cubic GaP, complex formed by a hydrogen interstitial and a magnesium atom occupying a gallium lattice site (H<sub>i</sub>–Mg<sub>Ga</sub>), charge -1, spin 1/2, about Cs symmetry, nucleus: Ga with 4 P at 2.37 to 2.49 Å, with the most spin by HSE06 (remark: this charge is never the stable one) => integrated spin magnetization in the atom's Voronoi volume 0.220 electrons, PAW-sphere s spin population of the atom 0.097 electrons, spin-up minus spin-down p occupation in the atom's PAW sphere 0.115 electrons, integrated d spin density inside the atomic PAW sphere 0.002 electrons
HfZrO<sub>4</sub> in Pc, complex formed by an yttrium atom occupying a zirconium lattice site and a lanthanum atom occupying a hafnium lattice site (Y<sub>Zr</sub>–La<sub>Hf</sub>), polar orthorhombic phase, Hf and Zr in alternate (001) planes, charge -1, spin 1/2, about C1 symmetry, nucleus: Y with 7 O at 2.16 to 2.37 Å, part of the defect, 6.97 Å from the atom with the most spin by HSE06 (remark: this charge is never the stable one; the defect's images may have set the spin's place) => integrated spin magnetization in the atom's Voronoi volume 0.000 electrons
corundum (Al<sub>2</sub>O<sub>3</sub>), gold atom occupying an aluminum lattice site (Au<sub>Al</sub>), charge +1, spin 1/2, about C1 symmetry, nucleus: Au with 6 O at 1.97 to 2.16 Å, part of the defect and with the most spin by PBEsol on HSE06 geometries => integrated spin magnetization in the atom's Voronoi volume 0.386 electrons
monoclinic ZrO2 in P21/c, La on Zr's site next to Ta on Zr's site, charge -1, spin 1/2, about C1 symmetry, nucleus: Zr with 7 O at 2.02 to 2.29 Å, 3.96 Å from the atom with the most spin by HSE06 => integrated spin magnetization in the atom's Voronoi volume 0.024 electrons, PAW-sphere s spin population of the atom 0.002 electrons, integrated d spin density inside the atomic PAW sphere 0.018 electrons
4H-SiC, complex formed by a silicon antisite on the carbon site and a carbon antisite on the silicon site (Si<sub>C</sub>–C<sub>Si</sub>), 4H polytype, charge +1, spin 1/2, on the hexagonal site of C and the quasi-cubic site of Si, about Cs symmetry, nucleus: Si with 1 C at 1.84 Å and 3 Si at 2.21 to 2.27 Å, part of the defect and with the most spin by HSE06 => integrated spin magnetization in the atom's Voronoi volume 0.271 electrons, PAW-sphere s spin population of the atom 0.004 electrons, spin-up minus spin-down p occupation in the atom's PAW sphere 0.135 electrons, integrated d spin density inside the atomic PAW sphere 0.011 electrons
hexagonal La<sub>2</sub>O<sub>3</sub>, complex formed by an yttrium atom occupying a lanthanum lattice site and a nitrogen atom occupying an oxygen lattice site (Y<sub>La</sub>–N<sub>O</sub>), charge 0, spin 1/2, on the O site with 6 La at a mean 2.73 Å, about Cs symmetry, nucleus: Y with 6 O at 2.24 to 2.73 Å and 1 N at 2.69 Å, part of the defect, 2.69 Å from the atom with the most spin by PBEsol on HSE06 geometries => integrated spin magnetization in the atom's Voronoi volume -0.003 electrons
monoclinic HfO<sub>2</sub> in P2<sub>1</sub>/c, complex formed by an yttrium atom occupying a hafnium lattice site and a tin atom occupying a hafnium lattice site (Y<sub>Hf</sub>–Sn<sub>Hf</sub>), charge +1, spin 1, about C1 symmetry, nucleus: Y with 7 O at 2.20 to 2.38 Å, part of the defect, 2.25 Å from the atom with the most spin by PBEsol on HSE06 geometries => integrated spin magnetization in the atom's Voronoi volume 0.006 electrons
α-quartz SiO<sub>2</sub>, complex formed by a phosphorus atom occupying a silicon lattice site and a hafnium atom occupying a silicon lattice site (P<sub>Si</sub>–Hf<sub>Si</sub>), charge 0, spin 1/2, about C1 symmetry, nucleus: Hf with 5 O at 1.91 to 2.82 Å, part of the defect, 3.17 Å from the atom with the most spin by DD-PBE0 on HSE06 geometries (remark: this charge is never the stable one) => integrated spin magnetization in the atom's Voronoi volume 0.001 electrons